Formula	Case	Theory	Remark	Polycrystalline bulk modulus in the Hill approximation [GPa]	VRH shear modulus [GPa]
polar orthorhombic (Pca21) ZrO2 with Al on 18.8% of the cation sites and compensating vacancies on 4.69% of the O sites	stress-free, one quasi-random Zr26Al6O61 cell	DFT-LDA	not checked against measurements; the polar phase is strongly distorted	193	72
polar orthorhombic (Pca21) Hf₀.₅Zr₀.₅O₂ with Sb on 18.8% of the cation sites and compensating vacancies on 4.69% of the O sites	fully relaxed, single Hf₁₃Zr₁₃Sb₆O₆₁ SQS	r2SCAN+rVV10	not checked against measurements; uncertain, as one strain is very soft	166	84
polar orthorhombic (Pca21) ZrO₂ with Yb on 12.5% of the cation sites and compensating vacancies on 3.12% of the O sites	fully relaxed, single Zr₂₈Yb₄O₆₂ SQS	r2SCAN+rVV10	not checked against measurements; uncertain, as one strain is very soft	196	65
Pca2_1 ZrO₂:(La,Ga) with 3.12% La and 3.12% Ga on the cation sublattice and 1.56% charge-compensating V_O on the O sublattice	fully relaxed, single Zr₃₀LaGaO₆₃ SQS	HSE06 hybrid DFT	not checked against measurements	191	100
polar orthorhombic (Pca21) HfO2 with Sc on 12.5% of the cation sites and compensating vacancies on 3.12% of the O sites	stress-free, one quasi-random Hf28Sc4O62 cell	r2SCAN+rVV10	not checked against measurements	219	104
cation-codoped polar orthorhombic ZrO₂ containing In (12.5% of cation sites) and Ta (12.5% of cation sites)	fully relaxed, single Zr₂₄In₄Ta₄O₆₄ SQS	r2SCAN+rVV10	not checked against measurements	192	103
polar orthorhombic (Pca21) HfO2 with Zr on 75% of the cation sites, with the dopants filling adjacent cation planes in turn, normal to the polar phase's b axis	stress-free, Zr24Hf8O64 cell	HSE06 hybrid DFT	not checked against measurements	213	112
polar orthorhombic (Pca21) HfO2 with Ce on 9.38% of the cation sites	stress-free, one quasi-random Hf29Ce3O64 cell	r2SCAN meta-GGA	not checked against measurements	215	109
Pca2_1 ZrO₂:(La,Ti) with 6.25% La and 3.12% Ti on the cation sublattice and 1.56% charge-compensating V_O on the O sublattice	fully relaxed, single Zr₂₉La₂TiO₆₃ SQS	HSE06 hybrid DFT	not checked against measurements	173	89
polar orthorhombic (Pca21) Hf₀.₅Zr₀.₅O₂ with Er on 6.25% of the cation sites and compensating vacancies on 1.56% of the O sites	fully relaxed, single Hf₁₅Zr₁₅Er₂O₆₃ SQS	r2SCAN meta-GGA	not checked against measurements	208	103
aluminum–gadolinium co-doped tetragonal ZrO₂ (P42/nmc), on 3.12% and 3.12% of cation sites respectively, with 1.56% of O sites vacant as compensation	fully relaxed, single Zr₃₀AlGdO₆₃ SQS	r2SCAN+rVV10	not checked against measurements	187	66
Zr-alloyed polar Pca2₁ HfO₂ with Zr on 50% of cation sites	fully relaxed, single Hf₁₆Zr₁₆O₆₄ SQS	DFT-LDA	not checked against measurements	232	116
polar orthorhombic (Pca21) ZrO2 with Al on 3.12% of the cation sites and Ta on 3.12% of the cation sites	stress-free, one quasi-random Zr30AlTaO64 cell	HSE06 hybrid DFT	not checked against measurements	196	103
yttrium–gadolinium co-doped tetragonal Hf₀.₅Zr₀.₅O₂ (P42/nmc), on 3.12% and 3.12% of cation sites respectively, with 1.56% of O sites vacant as compensation	fully relaxed, single Hf₁₅Zr₁₅YGdO₆₃ SQS	r2SCAN+rVV10	not checked against measurements	199	71
orthorhombic ZrO₂ (Pca21, No. 29) with 12.5% of its cations replaced by Y, one (001) cation plane being filled before the adjacent one is started, and 3.12% of its O sites left vacant to balance the charge	no applied stress or strain, modeled with a Zr₂₈Y₄O₆₂ cell	DFT (PBEsol)	not checked against measurements; the polar phase is strongly distorted	197	82
cation-codoped polar orthorhombic Hf₀.₅Zr₀.₅O₂ containing Ga (6.25% of cation sites) and Ta (6.25% of cation sites)	fully relaxed, single Hf₁₄Zr₁₄Ga₂Ta₂O₆₄ SQS	HSE06 hybrid DFT	not checked against measurements	188	102
polar orthorhombic (Pca21) HfO₂ with Mn on 6.25% of the cation sites and compensating vacancies on 3.12% of the O sites	fully relaxed, single Hf₃₀Mn₂O₆₂ SQS	HSE06 hybrid DFT	not checked against measurements	204	103
O-deficient t-Hf₀.₅Zr₀.₅O₂ (P42/nmc) with 6.25% of O sites vacant and uncompensated	fully relaxed, single Hf₁₆Zr₁₆O₆₀ SQS	r2SCAN+rVV10	not checked against measurements	188	63
monoclinic HfO₂ of space group P21/c doped with La (6.25% of cation sites) and Gd (6.25% of cation sites), compensated by vacancies on 3.12% of O sites	fully relaxed, single Hf₂₈La₂Gd₂O₆₂ SQS	r2SCAN+rVV10	not checked against measurements	172	90
cation-codoped polar orthorhombic ZrO₂ containing Ca (3.12% of cation sites) and Mo (3.12% of cation sites)	fully relaxed, single Zr₃₀CaMoO₆₄ SQS	HSE06 hybrid DFT	not checked against measurements	166	93
Mg-doped, O-deficient Pca2_1 Hf₀.₅Zr₀.₅O₂ with Mg on 3.12% of cation sites and O vacancies on 1.56% (charge-compensating) plus 3.12% (uncompensated) of the O sites	fully relaxed, single Zr₁₆Hf₁₅MgO₆₁ SQS	DFT (PBEsol)	not checked against measurements	200	96
monoclinic ZrO₂, space group P21/c, doped with iron (12.5% of cation sites) and containing 3.12% compensating oxygen vacancies	fully relaxed, single Zr₂₈Fe₄O₆₂ SQS	r2SCAN+rVV10	not checked against measurements	154	84
Pca2_1 Hf₀.₅Zr₀.₅O₂:(Y,Gd) with 6.25% Y and 6.25% Gd on the cation sublattice and 3.12% charge-compensating V_O on the O sublattice	fully relaxed, single Hf₁₄Zr₁₄Y₂Gd₂O₆₂ SQS	r2SCAN meta-GGA	not checked against measurements	201	89
Si-alloyed polar Pca2₁ HfO₂ with Si on 3.12% of cation sites	fully relaxed, single Hf₃₁SiO₆₄ SQS	r2SCAN meta-GGA	not checked against measurements	196	104